First-principles data

Formula, Space group, System, Theory, Remark, Result
tetragonal yttrium monoarsenide, No. 139, -, DFT-r2SCAN, -, D(E) averaged from about 0.4 eV below to about 0.4 eV above EF 0.087 states/eV per atom
BaCaMg8Y2, P3m1, -, PW91, -, D(E) averaged from about 0.4 eV below to about 0.4 eV above EF 0.888 states/eV per atom
hexagonal ordered Ta0.5Nb0.5N, No. 187, "F dopant on a N site (next to 6 Nb), 25% F-doped", rVV10+SOC, -, D(E) averaged from about 0.4 eV below to about 0.4 eV above EF 0.375 states/eV per atom
trigonal ordered GaAs0.5Sb0.5, No. 156, -, DFT-PBEsol, -, D(E) averaged from about 0.4 eV below to about 0.4 eV above EF 0.058 states/eV per atom
PtNiGeSi, Pmn21, -, revTPSS, -, D(E) averaged from about 0.4 eV below to about 0.4 eV above EF 0.290 states/eV per atom
HfTaN2, P-6m2, "neutral N interstitial, 36-atom cell", DFT-PBEsol, -, D(E) averaged from about 0.4 eV below to about 0.4 eV above EF 0.295 states/eV per atom
cubic elemental selenium, No. 221, "I substitutional, 1/64 substitution", RPBE, -, D(E) averaged from about 0.4 eV below to about 0.4 eV above EF 0.524 states/eV per atom
Ge2InSbTe5, P3m1, "neutral Ge vacancy (site 2 of 2), 36-atom cell", DFT-r2SCAN, "doubtful: the average over energy may be far from the value at the Fermi level itself, and can even change the other way", D(E) averaged from about 0.4 eV below to about 0.4 eV above EF 0.287 states/eV per atom
Ga3AsSb2, P3m1, "neutral Ga vacancy (next to 4 Sb), 24-atom cell", DFT-PBEsol, doubtful, D(E) averaged from about 0.4 eV below to about 0.4 eV above EF 0.296 states/eV per atom
TiMoSe4, P-6m2, -, optB88-vdW, -, D(E) averaged from about 0.4 eV below to about 0.4 eV above EF 0.316 states/eV per atom
orthorhombic Si4C3Ge, No. 25, -, DFT-PBEsol, -, D(E) averaged from about 0.4 eV below to about 0.4 eV above EF 0.114 states/eV per atom
tetragonal SbVO4, No. 119, "neutral missing O atom (next to 1 Sb and 2 V), supercell size: 24 atoms", DFT-PBEsol, -, D(E) averaged from about 0.4 eV below to about 0.4 eV above EF 0.375 states/eV per atom; spin polarization near the Fermi level -3.59 %; M_tot per cell 0.593 Bohr magnetons; maximum local spin moment 1.304 Bohr magnetons
orthorhombic Fe5Co2 intermetallic, No. 69, "Zn dopant on a Co site, 25% Zn-doped", DFT-r2SCAN, -, D(E) averaged from about 0.4 eV below to about 0.4 eV above EF 0.569 states/eV per atom; spin polarization near the Fermi level -50.68 %; M_tot per cell 31.85 Bohr magnetons; maximum local spin moment 2.862 Bohr magnetons
monoclinic tungsten hafnium titanium oxide WHfTi2O8, No. 3, -, DFT-r2SCAN, -, D(E) averaged from about 0.4 eV below to about 0.4 eV above EF 0.352 states/eV per atom; spin polarization near the Fermi level 76.07 %; maximum local spin moment 1.001 Bohr magnetons
δ-CuTi, -, "neutral missing Cu atom, supercell size: 32 atoms", DFT-PBEsol, -, D(E) averaged from about 0.4 eV below to about 0.4 eV above EF 1.185 states/eV per atom
trigonal ordered Hf0.5Zr0.5SeTe, No. 164, -, DFT (LDA), doubtful, D(E) averaged from about 0.4 eV below to about 0.4 eV above EF 0.264 states/eV per atom
hexagonal dipalladium silicide, -, "Al dopant on a Si site (site 2 of 2), 11.1% Al-doped", DFT-r2SCAN, -, D(E) averaged from about 0.4 eV below to about 0.4 eV above EF 0.229 states/eV per atom
HfTaTe4, P2/m, "Bi substituting for Te (next to 2 Hf and 1 Ta), 1 in 16", rev-vdW-DF2, -, D(E) averaged from about 0.4 eV below to about 0.4 eV above EF 0.502 states/eV per atom
orthorhombic MgAl3 intermetallic, No. 65, "neutral missing Mg atom, supercell size: 32 atoms", DFT-PBEsol, -, D(E) averaged from about 0.4 eV below to about 0.4 eV above EF 0.389 states/eV per atom
tetragonal cesium osmium oxide CsOs2O6, No. 141, "C dopant on an O site, 1/24 substitution", DFT-PBEsol, "doubtful: the average over energy may be far from the value at the Fermi level itself, and can even change the other way", D(E) averaged from about 0.4 eV below to about 0.4 eV above EF 0.529 states/eV per atom
orthorhombic vanadium molybdenum boride VMoB4, No. 47, "neutral vanadium-on-Mo antisite, supercell size: 24 atoms", PW91, -, D(E) averaged from about 0.4 eV below to about 0.4 eV above EF 0.446 states/eV per atom
BC8 germanium, -, "neutral C interstitial, supercell size: 32 atoms", DFT-PBEsol, -, D(E) averaged from about 0.4 eV below to about 0.4 eV above EF 0.227 states/eV per atom
rhombohedral ordered Sn0.25Ge0.125Si0.625, No. 160, "neutral Sn-on-Ge antisite, supercell size: 32 atoms", DFT-PBEsol, -, D(E) averaged from about 0.4 eV below to about 0.4 eV above EF 0.076 states/eV per atom
C15 Ir2Y, -, "Ag dopant on an Ir site, 1/16 substitution", DFT-PBEsol, -, D(E) averaged from about 0.4 eV below to about 0.4 eV above EF 0.688 states/eV per atom